{"compound": "the reaction 1/2 [RhCl(PF3)2]2(g) + 1/2 H2(g) → Rh(s) + 2 PF3(g) + HCl(g)", "method": "optB88-vdW//rev-vdW-DF2", "remark": "this method missed its lab check, putting depositions too far uphill", "ZPE-uncorrected reaction energy (electronic energies only) [eV]": 1.13, "free energy of reaction, ΔG_r, at 200 °C and a partial pressure of 1 bar for each gas [eV]": -0.55, "free energy of reaction, ΔG_r, at 300 °C and a partial pressure of 1 bar for each gas [eV]": -0.87, "free energy of reaction, ΔG_r, at 400 °C and a partial pressure of 1 bar for each gas [eV]": -1.18}